{"formula": "SiO2 on Si(001)", "case": "Si atom (bonded to 1 O at 1.65 Å and 3 Si at 2.35 to 2.47 Å; 1.2 Å into the Si from the interface) in a stack", "xc": "r²SCAN ΔSCF on HSE06 geometries", "remark": "atoms' shifts narrowly missed their lab check; one small model of the interface; the frozen core made Si's shifts 12% too large in test molecules", "ΔEB(Si 2p) referenced to the average line position inside the silicon [eV]": 1.10}